{"compound": "BaSrHf2O6", "space_group": "Fm-3m", "system": "+3% biaxial strain in the (001) plane, other dimensions held", "method": "PBEsol", "energy relative to the unstrained cell [meV/atom]": 30.38, "mean in-plane stress, positive in tension [GPa]": 10.88}
{"compound": "Sr2ZrNbO6", "space_group": "P4/mmm", "system": "at 8 GPa", "method": "r2SCAN", "density of states within about 0.2 eV of the Fermi level [states/eV per atom]": 0.212}
{"compound": "Si2GeO6", "space_group": "C222, #21", "method": "PBEsol", "lattice constant a [Å]": 5.143, "lattice constant b [Å]": 9.048, "lattice constant c [Å]": 5.670, "density [g/cm³]": 2.830, "mean distance to the nearest neighbour [Å]": 1.630, "shortest distance from Ge to its first shell of neighbours [Å]": 1.731}
{"compound": "CrTa5C3Si3", "space_group": "Cm, #8", "method": "PBE", "remark": "doubtful: it includes the strain energy of another functional's geometry", "formation energy [eV per atom]": -0.30}